DFT results

## Sn₄Si₄CGe₇ (space group #8)
PET-OMAD-S+D3(BJ) (machine-learned potential) results
shear modulus (Hill average): 34.66 GPa
Young's modulus (Hill average): 89.20 GPa
Poisson's ratio (Hill average): 0.287
Vickers hardness (empirical estimate): 5.233 GPa

## Hf₂Ti₄BiSb (space group #2)
PET-MAD-S 1.6 (machine-learned potential) results
shear modulus (Hill average): 38.63 GPa
Young's modulus (Hill average): 103.0 GPa
highest zone-centre vibration of the computed cell: 278.0 cm⁻¹
energy of mixing from HfTi2Sb and HfTi2Bi in the Cmcm structure: 4.943 meV/atom
Poisson's ratio (Hill average): 0.334
longitudinal speed of sound in a polycrystal: 4.119 km/s